First-principles data

Formula	Symmetry	Case	Functional	Remark	Result	experiment
Cs2NiBrCl5	I4mm	I substituting for Cl (site 1 of 2), 5% I	EV93	-	energy at which optical absorption first reaches 10 per micrometre 1.223 eV; extinction coefficient at 589 nm 0.522; n(193 nm) 1.802; extinction coefficient at 193 nm 0.002	-
Ti6ZnBi	Pm-3	neutral Bi-on-Zn antisite, 32-atom cell, from the pure elements	optPBE-vdW	doubtful: it includes the strain energy of another functional's geometry	formation energy E_f 0.07 eV	-
CoPt6Sn	P4/mmm	neutral Pt-on-Co antisite, 32-atom cell	PBEsol	-	DOS near E_F (about ±0.4 eV) 1.061 states/eV per atom; spin polarisation near the Fermi level -6.73 %; highest spin magnetic moment among all atomic sites 2.189 μ_B	-
TeAsCl	P3m1	-	MS0	-	m_h* (harmonic average over directions) 0.775 m_e	-
SrHOBr	P6₃mc	-	WC	without LO-TO splitting	highest optical phonon frequency at Γ 3494 cm-1	-
TiTaNi2Al2Si2	Pmm2	-	HSE06	-	bulk modulus K 140 GPa	-
Tl₂PdBr₂Cl₄	I4/mmm	-	PBEsol	-	cell volume per atom 26.2 Å^3/atom	-
La3CuAl3Si2	P31m	-	r2SCAN+D3(BJ)-ATM	-	DOS near E_F (about ±0.4 eV) 0.438 states/eV per atom	-
Ir₂TaTi (110) surface	P4/mmm	10.2 Å thick film	r2SCAN-L	doubtful: it includes the strain energy of another functional's geometry	γ_surf 2.42 J m⁻²	-
A15 BiNb₃	-	substitutional Ag on the Bi site, substitution level 1/8	PBEsol	-	DOS near E_F (about ±0.4 eV) 0.971 states/eV per atom	-
Ni₄CoFe₅ (101) surface	P4/m	8.9 Å thick film	HISS	doubtful: it includes the strain energy of another functional's geometry	γ_surf 2.04 J m⁻²	-
PdTa2Te6	C2/m	-	optPBE-vdW	-	DOS near E_F (about ±0.2 eV) 0.292 states/eV per atom	-
Mo₃YLiO₈	P3m1	neutral vacant Mo site, supercell of 26 atoms	HSE06	-	mean outward NN displacement Δr around the defect 0.100 Å; maximum displacement of a host atom from its unrelaxed position 0.534 Å	-
ordered CdSe₀.₅Te₀.₅	Pmm2	neutral vacant Cd site (site 5 of 6), supercell of 24 atoms	HSE06	doubtful: the run may have ended in a false, metastable or unconverged electronic or spin state	calculated maximum bandgap in the neighbourhood of the Fermi energy 1.252 eV; calculated occupied-unoccupied gap 0.000 eV; total magnetic moment per cell 0.000 μ_B; highest spin magnetic moment among all atomic sites 0.001 μ_B	-
IrZrBa	P4/nmm	-	r2SCAN	-	formation energy per atom -0.56 eV/atom	-
PbKP (112̄0) surface	P6₃mc	8.3 Å thick film	HISS	doubtful: it includes the strain energy of another functional's geometry	γ_surf 0.47 J m⁻²	-
Ca4PdIn	C2/c	-	PBEsol	-	bulk modulus K 31 GPa	-
HfCa₅SrO₈	Immm	-	MACE-MPA-0 (machine-learned potential)	-	cell volume per atom 15.3 Å^3/atom	-
Pt₂SnTaSe₈	Pm	sheet, 2 layers thick	r2SCAN	-	DOS near E_F (about ±0.2 eV) 0.291 states/eV per atom	-
RhWTi₂	P4/mmm	-	HSE03	-	DOS near E_F (about ±0.2 eV) 0.484 states/eV per atom; mean carrier speed at the Fermi energy 4.827 10⁵ m/s	-
GaCuBeSe₃ (010) surface	Cm	5.7 Å thick film	r2SCAN	-	γ_surf 0.46 J m⁻²	-
chalcopyrite ZnGeAs₂	I4̄2d	substitutional Si on the Ge site, substitution level 1/10	PBEsol	-	calculated maximum bandgap in the neighbourhood of the Fermi energy 0.251 eV; calculated occupied-unoccupied gap 0.251 eV	undoped ZnGeAs2 (chalcopyrite, I-42d): band gap = 1.15 eV (at Γ)
NiRh₂Mg (100) surface	I4̄m2	5.6 Å thick film	r2SCAN+rVV10	-	work function φ 4.52 eV	-
Bi₄Sr₁₀O₃	I4/mmm	neutral vacant Sr site (site 2 of 4), supercell of 34 atoms	HSE12s	doubtful	DOS near E_F (about ±0.4 eV) 0.277 states/eV per atom	-
Ti2GaSnGe2	P1	-	MACE-MPA-0 (machine-learned potential)	-	Voigt–Reuss–Hill shear modulus 73.11 GPa; E_Hill 180.7 GPa; maximum zone-centre vibrational frequency of the computational cell 288.1 cm-1; ΔH_mix relative to Ti₂GaGe₃ (Amm2) and Ti₂GaSn₃ (Amm2) 28.91 meV atom⁻¹; polycrystalline Poisson's ratio ν (Hill average) 0.236; polycrystalline longitudinal sound velocity 5.522 km/s	-
CeNiAl4	Cmcm	-	OFR2	doubtful: the average over energy may be far from the value at the Fermi level itself, and can even change the other way	DOS near E_F (about ±0.4 eV) 1.460 states/eV per atom	-
Rb2TeCl2Br4	I4/m	(101) surface, 6.1 Å film	PBEsol	-	E_vac − E_VBM 6.15 eV	-
MgNi6Ga8	R-3	-	r2SCAN-L	-	DOS near E_F (about ±0.4 eV) 0.334 states/eV per atom	-
MoTa₂N₃	P6̄2m	neutral vacant Mo site, supercell of 36 atoms	SCAN+rVV10	-	DOS near E_F (about ±0.4 eV) 0.266 states/eV per atom	-
Mg2Y3Au2AgIn	Amm2	(110) surface, 5.8 Å film	PET-OMat-S (machine-learned potential)	-	γ_surf 1.04 J m⁻²	-
MgSc4Ir2Cu	R-3m	-	optB88-vdW	-	DOS near E_F (about ±0.4 eV) 0.671 states/eV per atom	-
TaTi₃C₂N₂ (112̄0) surface	R3̄m	6.1 Å thick film	SevenNet-l3i5 (machine-learned potential)	-	γ_surf 2.67 J m⁻²	-